DFT results

Compound  Space group  Case  Functional  Remark  Isotropic ¹⁷⁷Hf hyperfine coupling a [MHz]  Axial ¹⁷⁷Hf hyperfine coupling b (A∥ = a + 2b) [MHz]
HfO2  Pca21  Al on Hf's site next to Y on Hf's site, charge -1, spin 1/2, about C1 symmetry, nucleus: Hf with 7 O at 2.06 to 2.30 Å, 3.58 Å from the atom with the most spin  r²SCAN on HSE06 geometries  this charge is never the stable one; the electron may be partly the host's own; the isotropic part lacks core polarization  -5.66  0.32
ordered Hf₀.₅Zr₀.₅O₂  Pc  Y_Hf–Sc_Hf center, polar orthorhombic phase, Hf and Zr in alternate (001) planes, charge -1, spin 1/2, about C1 symmetry, nucleus: Hf with 7 O at 2.08 to 2.23 Å, 3.58 Å from the atom with the most spin  r²SCAN on HSE06 geometries  this charge is never the stable one; the isotropic part lacks core polarization  -14.1  -0.24